* BaLa2O4 [Cmcm]: HSE06 calculated widest band gap in the vicinity of the Fermi level 4.043 eV, calculated occupied-unoccupied gap 4.043 eV
* tetragonal TiPbO3 [P4mm, #99], titanium-site vanadium, on 1 of 8 sublattice sites: GAM (remark: doubtful: it relaxed to a cell whose proportions differ from the given one's by over 8%) calculated widest band gap in the vicinity of the Fermi level 1.192 eV, calculated occupied-unoccupied gap 0.831 eV
* CdPb2SnTe4 [P2/m, #10]: HSE06 calculated band gap 0.00 eV
* Nb2CaO6 [C2/m, #12]: r2SCAN calculated minimum direct band gap 4.186 eV
* MnPd14Ag [P4/mmm], neutral Ag-on-Pd antisite (site 2 of 5), 32-atom cell: PBEsol electronic DOS in a window of about ±0.4 eV centered on the Fermi energy 1.289 states/eV per atom, spin polarization P close to the Fermi level 4.16 %, total magnetization of the cell 11.37 μ_B, largest atomic spin magnetic moment 3.978 μ_B
* BiSbS2I2 [Pmn21], sheet, 1 layer: LDA electron affinity 4.10 eV
* Rh2Ni2AsP [P4mm], Sb substituting for As, 1 in 4: MACE-MPA-0 (machine-learned potential) energy of substitution 0.76 eV
* Co3CsO6 [C2/m, #12], (100) slab, thickness t = 9.4 Å: r²SCAN+rVV10 magnetization M 0.20 Bohr magnetons per atom
* Ca3Pd2Au [Cmmm]: r2SCAN lattice parameter along the a axis 4.994 Å, b-axis length 14.95 Å, lattice parameter c 3.571 Å, theoretical density 6.604 g cm⁻³, mean nearest-neighbour distance 3.039 Å, minimum atomic pair distance r_min 3.023 Å
* Pd5Pt [C2/m, #12], (100) slab, thickness t = 6.7 Å: HSE06 electronic DOS in a window of about ±0.2 eV centered on the Fermi energy 0.928 states/eV per atom
* Sb5Se5S2 [C2/m, #12]: PBEsol lattice parameter along the a axis 13.26 Å, b-axis length 4.116 Å, lattice parameter c 11.83 Å, theoretical density 5.722 g cm⁻³, mean nearest-neighbour distance 2.706 Å, lattice parameter β (conventional cell) 106.3 degrees
* BaFeS2O8 [P-3], neutral O vacancy (3-fold site), 36-atom cell: PBEsol+DMFT largest long-lived d-shell local moment in the paramagnetic state 3.865 μ_B, maximum equal-time d-shell moment 3.883 μ_B
* Ca2Ru3O8 [C2/m], (110) surface, 5.0 Å film: r2SCAN mean nearest-neighbour distance 1.960 Å, slab thickness between the outermost nuclei 3.844 Å, minimum atomic pair distance r_min 1.762 Å
* Cu2NiMg4 [R-3m, #166], (0001) slab, thickness t = 14.0 Å: HSE06 vacuum work function 3.42 eV
* CdNaP [F-43m, #216]: r2SCAN calculated band gap 0.51 eV
* Ge6Si5C [Pm, #6], neutral silicon-on-germanium antisite (Si(Ge)) (site 5 of 6), 72-atom supercell, elemental reference states: r2SCAN formation energy E_f -0.08 eV
* AlNiP [F-43m, #216], (110) slab, thickness t = 7.7 Å: HSE06 calculated band gap 0.00 eV
* PbSnGa2Pt2Ba2Ge2 [C2, #5]: PBEsol polycrystalline longitudinal elastic wave velocity vl 3.630 km/s, transverse sound velocity vt of the polycrystalline aggregate 1.996 km/s, elastic Debye temperature θD 231.9 K
* Al3IrNb2 [P6_3/mmc, #194], (10-10) slab, thickness t = 13.4 Å: PBEsol γ_surf 2.00 J m-2
* MnRuNiAl [F-43m]: PBEsol magnetization M 0.99 Bohr magnetons per atom
* Zn2CdSTe2 [P3m1, #156], (11-20) slab, thickness t = 6.4 Å: PBEsol calculated band gap 1.71 eV
* Ga2SiS [I-42d, #122], gallium-site indium (In(Ga)), on 1 of 20 sublattice sites: vdW-DF2 (remark: doubtful: it includes the strain energy of another functional's geometry) energy of substitution 0.37 eV
* Al5Ni2Co2Ru [P4mm, #99], (110) slab, thickness t = 8.2 Å: PBEsol electronic DOS in a window of about ±0.2 eV centered on the Fermi energy 0.519 states/eV per atom, largest atomic spin magnetic moment 0.272 μ_B
* RuLiRbF6 [P312, #149], (11-20) slab, thickness t = 10.6 Å: r²SCAN+rVV10 magnetization M 0.33 Bohr magnetons per atom
* Ni2YCaAs2 [P-3m1, #164], arsenic-site antimony (Sb(As)), with 25% antimony: r2SCAN electronic DOS in a window of about ±0.4 eV centered on the Fermi energy 0.558 states/eV per atom
* In4Au5Ni [C2/m, #12]: MACE-MPA-0 (machine-learned potential) compression modulus 75 GPa
* CrSr2N3 [P-1, #2], strontium-site barium (Ba(Sr)) (site 1 of 2), on 1 of 12 sublattice sites: PBEsol calculated occupied-unoccupied gap 0.708 eV
* AuPd2RhMg4 [R-3m, #166]: PBEsol (remark: without LO-TO splitting) highest Γ-point phonon frequency 301 cm⁻¹
* SnGeTe3 [P-31m, #162]: rev-vdW-DF2 E_form -0.13 eV per atom
* Pt2Co3Ni2Al7 [P2/m]: HSE06 (remark: doubtful: it includes the strain energy of another functional's geometry) formation energy referenced to the P2/m phases of Pt2Ni5Al7 and Pt2Co5Al7 -44.67 meV/atom
* orthorhombic perovskite NbKO₃, rubidium at the potassium position, sublattice concentration 1/6: HSE06 calculated widest band gap in the vicinity of the Fermi level 3.477 eV, calculated occupied-unoccupied gap 3.477 eV
* BiSb3S3Te3 [Pm, #6], isolated sheet, 1-layer: HSE06+D3 mean nearest-neighbour distance 2.666 Å, z_max − z_min of the atomic positions 7.811 Å, lattice parameter along the a axis 4.082 Å, b-axis length 7.220 Å